{"compound": "Tl₄SnSe₃S", "space_group": "Cc, No. 9", "method": "r2SCAN+rVV10", "volume [Å³ per atom]": 30.3}
{"compound": "Ba₃Hf₂Ta₂O₁₂", "space_group": "P4̄m2, No. 115", "system": "temperature: 1200", "method": "PET-MAD corrected by r2SCAN", "mean α_L (300–1200 K) from MD with a DFT-corrected interatomic potential [ppm/K]": 7.8, "thermal expansion anisotropy (max − min over the cell axes) from 300 K to 1200 K in MD with a DFT-corrected potential [ppm/K]": 1.4, "magnitude of the mean CLTE, 300 K to 1200 K [ppm/K]": 7.8}
{"compound": "CsPtTl", "space_group": "P6₃/mmc, No. 194", "method": "DFT (PBE)", "net spin moment [μB per atom]": 0.00}
{"compound": "Zr₂CCl₂", "space_group": "R3̄m, No. 166", "method": "r2SCAN+rVV10", "net spin moment [μB per atom]": 0.00}